DFT results

According to r2SCAN+rVV10, the reaction Al-N + H2 → Al-H + H-N of one molecule with one Al-N bond in AlN in non-crystalline form (at one 2.09 Å bond picked for a low transition state, with the attacked Al bonded to 4 N, and the leaving N to 4 Al at angles of 107°, 107° and 130° to the bond) (remark: a learned potential made the glass) has a calculated gap of the cell at Γ (before the molecule comes) of 2.92 eV.
At the r2SCAN with semicore states level, an In atom (bonded to 5 O at 2.04 to 2.42 Å) in am-In<sub>2</sub>O<sub>3</sub> (defect-free, quenched sample 2) (remark: such values missed their lab check, which had only other elements; a learned potential made the glass) shows a quadrupole coupling C_Q of ¹¹⁵In of 101 MHz.